Calculated properties

According to rev-vdW-DF2, the band of the Si-O stretch of OH bonded to Si (2 modes per cell) at the reacting site after the step O-H* + Si(nPr)(OMe)3 → O-Si(nPr)(OMe)2* + MeOH on amorphous SiO2 with 4.1 OH per nm² (1.5 nm² cell) (remark: one small patch, and a learned potential made the glass; the product may have lower forms) has a mean length of the stretching bonds of 1.627 Å.